formula; space group; functional; splitting of the top two valence bands [eV]
Sr₁₀N₅BrCl₄; No. 166; r²SCAN; 0.00
CsTiSeS₂; No. 2; r²SCAN+rVV10; 0.31
BiMgF5; Immm; r²SCAN; 0.48
C₆H₁₂ClNO₃; No. 4; r²SCAN+rVV10; 0.00
SrCaPb; No. 62; r²SCAN; 0.17
RbK₂Mg₃H₉; No. 166; r²SCAN; 0.53
Cu3Mg2SbO6; R-3c; r²SCAN; 0.00
Sr2SiSe2S2; P21/m; r²SCAN+rVV10; 0.45